Computed values

With SevenNet-0 (machine-learned potential), we obtain for the point defect N_O in rutile-type RuO2 (sublattice concentration 1/16) a substitutional energy of 2.88 eV.